wurtzite BeO in P63mc, substitutional platinum impurity at the beryllium site (Pt_Be) by G0W0@r²SCAN + r²SCAN relaxation energies (remark: spin-orbit coupling matters here, and is left out; less sure for a partly filled d or f shell; the host's gap may be too narrow; not converged with the cell's size; not checked against measurements) -> transition level above valence band (-1/-2) 6.65 eV
4H-SiC, hydrogen–arsenic complex (H_i–As_Si), at a hexagonal (h) Si lattice site, total spin moment 0 μB in the +2 charge state and 1 μB in the +1 charge state, a metastable rather than ground state in the +1 charge state by HSE06 (remark: one charge is never the lowest (negative U); the pair isn't bound at some charges; one vibration describes it poorly; from an extrapolated curve; such barriers missed their lab check, and real ones can be far lower) -> classical capture barrier from the configuration-coordinate curves (electron capture at charge +2) 0.03 eV, Marcus capture barrier (electron capture at charge +2) 0.09 eV, Marcus capture barrier (hole capture at charge +1) 0.00 eV
FE PbZr0.5Ti0.5O3 (tetragonal, P4mm, (001) orientation) between the O-terminated (101) faces of two IrO2 electrodes shorted together, 11 cation planes thick, ending in (Zr,Ti)O2, ordered alloy, rutile IrO2 strained to fit the film, abrupt single-domain model by r²SCAN+rVV10 (remark: not checked against measurements; the electrode is strained by up to 5.9%; an electrode reconstructed) -> out-of-plane polarization in the film's middle as a share of the bulk's 72 %
a-InGaO (In:Ga = 1:5), Ga atom (bonded to 5 O; to 4 O without the defect; 3.36 Å from the defect) at an O vacancy holding one H (charge -1; as H on metal; the missing O was bonded to 3 Ga; nearest metals Ga at 1.4 Å, Ga at 1.9 Å, Ga at 2.0 Å, Ga at 3.2 Å and Ga at 3.5 Å) by LAK on r²SCAN geometries (remark: such values missed their lab check; a learned potential made the glass; metals trap two of the electrons, and in HSE06 such forms are almost never as stable as charge +1) -> quadrupole coupling C_Q of ⁷¹Ga -12.8 MHz
Nb at the (21-31) twin interface of hcp Ru, solute swapped for a Ru atom 1.6 Å from the plane of the boundary, one per 0.93 nm² of boundary area by r²SCAN (remark: this method missed its lab check) -> segregation energy from a substitutional site in bulk Ru (negative if bound) -0.59 eV
glassy SiO_x at x = 1.75 (Si40O70 structural model), reaction Si-O + HBr → Si-Br + H-O of one molecule with one Si-O bond, one 1.62 Å bond taken as typical, in a 127° Si–O–Si linkage with 4 O on the attacked Si and 2 Si on the leaving-group O, reactant state with the molecule nearby by r²SCAN+rVV10 (remark: the glass is a bond-switching model) -> distance from the attacked Si to the leaving O 1.62 Å, distance from the attacked Si to the molecule's Br 4.47 Å, distance from the molecule's Br to the transferred H 1.43 Å, distance from the leaving O to the transferred H 2.46 Å
diamond (C), substitutional nitrogen atom (N_C), total spin moment of 0 μB in the +1 charge state and 1 μB in the 0 charge state by DD-r²SCAN (remark: such values missed their lab check) -> vertical emission energy if radiative (electron capture at charge +1) 0.73 eV, vertical photoionization energy (electron release from charge 0) 3.51 eV, vertical emission energy if radiative (hole capture at charge 0) 2.07 eV, vertical photoionization energy (hole release from charge +1) 4.85 eV
(0001) surface of GaN with three quarters of the topmost gallium atoms capped by NH2 and the remainder by NH3, etch step *Ga + *NH2 + HF(g) + NH3(g) → *Ga-F + NH3(g) + NH3(g) (HF turning NH2 into NH3, with NH3 as the proton's relay), in-plane supercell area: 1.05 nm2 by rev-vdW-DF2//r²SCAN+rVV10 (remark: not checked against measurements; includes a rearrangement after desorption; the polar slab has an unscreened field) -> desorption energy of both gaseous products -0.97 eV
ZrHfO4 in Pc, vacancy–tungsten complex (V_O–W_Hf), polar orthorhombic phase, Hf and Zr in alternate (001) planes, charge 0, spin 1, on the O site with 2 Hf and 2 Zr at a mean 2.19 Å, about C1 symmetry, nucleus: Zr with 6 O at 2.07 to 2.21 Å, 3.33 Å from the atom with the most spin by PBEsol on HSE06 geometries (remark: hardly checked against measurements for such a metal; the isotropic part is numerically unsure by about 3 MHz; the isotropic part lacks core polarization) -> isotropic ⁹¹Zr hyperfine coupling a 9.69 MHz
breaking of the Si-N bond in a cluster model of SiCN, SiF3-NHCH3, on reaction with HF in the aqueous phase, associative pathway, 3 additional explicit waters, etchant concentration 1 mol/L by PBE0-D3(BJ)/SMD//B3LYP-D4 (remark: this method missed its lab check; in ωB97M-V/SMD it lies below a neighboring minimum, so is no barrier from that side) -> Gibbs energy of the second transition state relative to the separated reactants (2 H transfers, 25 °C) -7.7 kJ/mol
gas-phase dissociation Nb(iPr)Cl4⁻ → NbCl4⁻ + iPr by ωB97M-V//ωB97X-D3(BJ) (remark: not checked against measurements) -> dissociation energy at 0 K 1.53 eV
a shorted capacitor of polar (Pca21) Hf0.5Zr0.5O2 (001) between Ti-ended TiN(111) electrodes, 8 cation planes thick, ordered alloy, rock-salt TiN strained to fit the film, abrupt single-domain model, polarization counted from cubic fluorite, with La in place of all the outermost cations and 1/2 O removed for each outermost cation at its top interface, at the top electrode by LDA on r²SCAN+rVV10 geometries (remark: the same calculation in r2SCAN+rVV10 missed its lab check; sensitive to spin; includes any change in the interface's bonding) -> change in the electron barrier on polarization switching (pointing away from the electrode minus toward it) 0.74 eV